formula & symmetry & system & experiment & theory & remark & m$_e$* [m_0] \\
\hline
β-NaFeO2-type LiInSe$_2$ & - & (010) in-plane biaxial strain of -2% & - & PBEsol+D3 & - & 0.21 \\
monoclinic Mg$_2$Zn$_3$O$_5$ & Cm & - & - & AM05 & - & 0.25 \\
monoclinic Hf$_3$Zr$_3$N$_4$O$_6$ & Cm & +2% axial strain in the [010] direction & - & DFT (PBE) & doubtful & 0.98 \\
triclinic ReSSe & P-1 & (001) biaxial strain, ε$_∥$ = +2%, ε$_⊥$ = 0 & - & DFT-LDA & - & 0.70 \\
MgZn4O5 & I-4m2 & - & - & DFT (r2SCAN) & - & 0.23 \\
monoclinic Ge$_3$Hf$_3$N$_8$ & Pm & - & - & DFT (PBE) & - & 0.29 \\
4H-ZnS & P63mc & +1.5% biaxial strain in the (0001) plane, other dimensions held & unstrained ZnS (phase not stated): electron mass = 0.28 m_e (300 K) & DFT-LDA & - & 0.16 \\
In3GaS4 & P3m1 & - & - & PBEsol+D3 & - & 0.15 \\